| crystal | space group | system | method | remark | result | experimental value |
|---|---|---|---|---|---|---|
| FePt2Ni | Pmmm | -2.4% uniaxial strain along [001] | PBEsol | - | V/N 13.0 Å³ per atom | - |
| SnPt2Se6 | - | 2D form, same cell size and shape as SnPt2S6 | PBEsol | - | E_vac − E_CBM 4.47 eV | - |
| In2PSb | R3m | - | LDA | doubtful | electronic density of states near the Fermi level (within about 0.2 eV) 0.050 states/eV per atom | - |
| Sr2HfTiO6 | Amm2, No. 38 | ε_biax = -3% in the (001) plane, all other strains zero | revPBE | doubtful | electron effective mass 1.94 m0 | - |
| Zn2SbBr | R-3m, No. 166 | - | PBE | - | minimum optical phonon frequency ω_min at the Γ point (imaginary modes negative) 26.52 cm⁻¹ | - |
| Ga3In2P5 | R3m, No. 160 | - | PET-OMAD-S (machine-learned potential) | - | enthalpy of formation -0.29 eV/atom | - |
| BaPd2CTe | P4mm, No. 99 | - | PBEsol | - | V/N 20.6 Å³ per atom | - |
| B-phase VO2 | - | ε_biax = +2% in the (100) plane, all other strains zero | MACE-MPA-0 (machine-learned potential) | - | E_strain 8.746 meV per atom; average in-plane stress (tensile positive) 5.615 GPa | - |
| AuInAl | F-43m | - | PBE | - | bulk modulus B 78 GPa | - |
| 8H-SiC | P63mc, No. 186 | - | PBE | - | hole effective mass (harmonic mean over directions) 0.621 m0 | SiC (alpha, wurtzite, P63mc): hole mass = 1 m_e (300 K) |
| Pb2ZrHfO6 | Pmm2, No. 25 | (001) plane strained biaxially by +2% | PBEsol | - | E_strain 8.483 meV per atom; average in-plane stress (tensile positive) 5.023 GPa | - |
| Ru2Co5Ni | P4/mmm, No. 123 | - | PET-OMat-S (machine-learned potential) | - | enthalpy of formation 0.13 eV/atom | - |